- Ni (space group Fm-3m), ledge along [011] on the (100)-oriented surface, obtained from the unreconstructed stepped (3 -1 1) surface with single-layer steps and 3.7 Å terraces: DFT (PBEsol) (remark: the same calculation in r2SCAN+rVV10 missed its lab check) step energy per repeat unit along the edge 217 meV, step formation energy β per unit length 88.6 meV/Å